At the rev-vdW-DF2 level, NbMoS$_3$Se (#156) (at a pressure of 2 GPa) shows a volume of 19 Å³ per atom.
At the PBEsol level, RuNiSi$_2$ (#4) (ε_[001] = -2%, uniaxial) shows a volume of 12 Å³ per atom.
At the PET-OMat-S (machine-learned potential) level, Pb2FeBiO6 (P4/mmm) shows a volume of 14 Å³ per atom.
According to PET-OMat-S (machine-learned potential), Sn$_2$GeSiO$_8$ (#35) has a volume of 11 Å³ per atom.